{"formula": "monoclinic Pt2PdCoSi4", "sg": "Pm, #6", "xc": "PET-OMat-S (machine-learned potential)", "volume [Å³/atom]": 14}
{"formula": "cubic Nb6SiAs", "sg": "Pm-3, #200", "xc": "MACE-MPA-0 (machine-learned potential)", "volume [Å³/atom]": 17}
{"formula": "Eu2PtAu", "sg": "Fm-3m", "case": "+2.4% biaxial strain in the (001) plane", "xc": "DFT (PBEsol)", "volume [Å³/atom]": 23}
{"formula": "monoclinic WTeMo2O12", "sg": "Cm, #8", "case": "(001) biaxial strain, ε = -1%", "xc": "optB88-vdW", "volume [Å³/atom]": 14}
{"formula": "tetragonal Cs2PbCdBr6", "sg": "P4/mmm, #123", "xc": "r2SCAN meta-GGA", "volume [Å³/atom]": 38}
{"formula": "luzonite-type In3GaAs4", "sg": "P-43m, #215", "case": "(001) biaxial strain, ε = +3%", "xc": "PET-OMat-S (machine-learned potential)", "volume [Å³/atom]": 29}
{"formula": "monoclinic Nb2TiPdSi4", "sg": "Pm, #6", "xc": "MS2", "volume [Å³/atom]": 15}
{"formula": "trigonal Hg4S2SeTe", "sg": "P3m1, #156", "xc": "Stillinger-Weber (force field)", "volume [Å³/atom]": 28}